Within HISS, a near-interfacial O_i defect in the SiO2-on-Si(001) structure (model #2) (1.5 Å into the Si from interface 1, bonded to 2 Si at charge 0, Fermi level at the VBM of Si, against O2 molecules) (remark: one site in one model; not checked against measurements) is found to have a formation energy of the 0 charge state of -4.90 eV.
Within HSE06+D3(BJ), W_Hf near the interface of monolayer WS2 capped with amorphous HfO2 (2.2 Å into the amorphous HfO2 from interface 1, at a site bonded to 7 O, Fermi level at the VBM of monolayer WS2, against bcc W and hcp Hf) (remark: one site in one model; the defect moves or rebonds away from this site; a hybrid's energy for a metal is a doubtful reference; not checked against measurements) is found to have a formation energy of the 0 charge state of 6.40 eV, a formation energy of the -1 charge state of 8.36 eV and a formation energy of the -2 charge state of 11.22 eV.
an adsorbed H atom on the Si-terminated CoSi2(111) surface precovered with 5.4 Co atoms/nm² (surface cell area 1.12 nm²) was studied in r2SCAN+rVV10//rev-vdW-DF2 (remark: the same calculation in rev-vdW-DF2 missed its lab check on clean surfaces; may include the slab's own magnetism), where its ΔEf (vs. H2(g)) equals -0.41 eV and its adsorption energy penalty vs. the clean surface (positive = weaker binding) equals 0.09 eV.
Hf(HBr)NBr2 on Hf/N-terminated HfN(100) was studied in r2SCAN+rVV10//rev-vdW-DF2 (remark: the same calculation in rev-vdW-DF2 missed its lab check), where its formation energy w.r.t. Hf(s) + HBr(g) + NH3(g) + H2(g) equals -6.81 eV.
In_Hf defect near the interface between amorphous HfO2 and the amorphous In3GaZn2O8 beneath it (site 2.1 Å deep on the a-HfO2 side of interface 1, coordinated by 8 O, EF = E_VBM(a-In3GaZn2O8), μ_In from tetragonal In and μ_Hf from hcp Hf) was studied in HSE (remark: one site in one model; a hybrid's energy for a metal is a doubtful reference; not checked against measurements), where its formation energy of the +1 charge state equals 6.81 eV, its formation energy of the 0 charge state equals 8.06 eV and its formation energy of the -1 charge state equals 8.76 eV.
Within RPBE//rev-vdW-DF2, CH2 on Ru(0001) with 1.3 dmpd nm⁻² preadsorbed (1.59 nm² cell, dmpd: 2,4-dimethylpentadienyl) (remark: the same calculation in rev-vdW-DF2 missed its lab check on clean surfaces) is found to have a formation energy referenced to gas-phase CH4 and H2 of 0.98 eV.
Sn_Ga defect near the interface between amorphous Al2O3 and the amorphous InGa3Zn2O8 beneath it (0.7 Å into the amorphous InGa3Zn2O8 from interface 1, at a site bonded to 4 O, Fermi level at the VBM of amorphous InGa3Zn2O8, against grey Sn and α-Ga) was studied in HSE (remark: one site in one model; a hybrid's energy for a metal is a doubtful reference; not checked against measurements), where its formation energy of the +1 charge state equals -1.30 eV and its formation energy of the 0 charge state equals 2.04 eV.
the oxygen vacancy near the interface between amorphous Al2O3 and ZnO(11-20) (5.5 Å into the ZnO from interface 1, at a site bonded to 4 Zn, Fermi level at the VBM of ZnO, against O2 molecules) was studied in HSE (remark: one site in one model; not checked against measurements), where its formation energy of the +2 charge state equals 0.64 eV, its formation energy of the +1 charge state equals 2.53 eV and its formation energy of the 0 charge state equals 3.90 eV.
Within optB88-vdW//rev-vdW-DF2, CH3CH2C adspecies on the Al termination of Ni2Al3(10-11) (remark: the same calculation in rev-vdW-DF2 missed its lab check) is found to have a formation energy referenced to gas-phase CH4 and H2 of 1.39 eV.
CH2C(O)CHCO/Pt(111) was studied in RPBE//rev-vdW-DF2 (remark: the same calculation in rev-vdW-DF2 missed its lab check), where its formation energy relative to CH4(g), H2O(g) and H2(g) equals 6.69 eV.
Within optB88-vdW//rev-vdW-DF2, COOH adsorbed on Ir(211) precovered with 1.6 hfac per nm² (1.82 nm² cell, hfac: hexafluoroacetylacetonate) (remark: the same calculation in rev-vdW-DF2 missed its lab check on clean surfaces) is found to have a formation energy relative to H2O(g), CH4(g) and H2(g) of 0.38 eV.
F interstitial in amorphous In-Ga-O (In:Ga = 3:1) (site where it relaxes to a fluoride ion in charge state -1, F coordinated to two In atoms at 2.06 and 2.17 Å, EF at the CBM, relative to ½F2) was studied in HSE06 (relaxed in HSE06) (remark: a learned potential made the glass; not checked against measurements; one site in one model; includes a lasting rearrangement of the glass), where its energy required to form the defect in charge state -1 equals -2.89 eV.